A surface Zr atom (bonded to 6 O; 1.4 Å below the surface's top heavy atom; one of 9 alike) of clean m-ZrO2(-111) was studied in r2SCAN ΔSCF on r2SCAN+rVV10 geometries (remark: its lab check passed, but had no case like this; less sure for a transition metal in a compound), where its core-level Zr 3d5/2 binding-energy shift (relative to the substrate's own line) equals 0.02 eV, its initial-state part of the Zr 3d5/2 shift (relative to the substrate's own line) equals -0.08 eV and its final-state (screening) part of the Zr 3d5/2 shift (relative to the substrate's own line) equals 0.10 eV.